ThPb2O4 in P4/mmm was studied in HSE06, where its heat of formation equals -2.29 eV per atom. Within r2SCAN, PtOsLu2 in Fm-3m is found to have a heat of formation of -0.79 eV per atom. BaMg2SnBi in P4/nmm was studied in r²SCAN+rVV10, where its heat of formation equals -0.62 eV per atom. Within r2SCAN, UCa3O6 in R-3 is found to have a heat of formation of -3.42 eV per atom. Experiment gives UCa3O6 (phase not stated) a formation enthalpy of -3305.4 kJ/mol (298.15 K, solution calorimetry).